First-principles data

[DFT-PBE] GaYN2 in #115, (110)-plane biaxial strain: +1.5%: mean electron mass = 0.22 m_e
[GFN1-xTB (tight binding)] w-boron nitride in #186, (11-20)-plane biaxial strain: +0.8%: mean electron mass = 1.45 m_e
[PBE+D3] hexagonal lithium phosphide in #194, (11-20)-plane biaxial strain: +0.5%: mean electron mass = 0.30 m_e
[DFT-PBE] scandium tantalate in #119, cell parameters taken from YTaO4 (remark: doubtful): mean electron mass = 0.54 m_e
[r2SCAN+rVV10] zinc-blende GaAs in F-43m: mean electron mass = 0.05 m_e; vs experiment: electron mass 0.067 m_e (bulk)
[DFT-r2SCAN] HfSiC2 in #160 (remark: doubtful): mean electron mass = 0.68 m_e
[DFT-PBEsol] Al3Ba3SiGe2H3 in #146: mean electron mass = 0.24 m_e
[GLLB-SC] alpha-calcium fluoride, (111)-plane biaxial strain: -1%: mean electron mass = 0.62 m_e
[LDA (VWN)] Zn2CaP2 in #164, uniaxial strain ε = -3% along [0001]: mean electron mass = 0.32 m_e
[GLLB-SC] ordered Sn0.5Si0.5O2 in #82: mean electron mass = 0.67 m_e
[DFT-PBE] AlYN2 in #156: mean electron mass = 0.24 m_e
[WC] ordered Ga0.25Al0.75N in #121 (remark: doubtful): mean electron mass = 0.38 m_e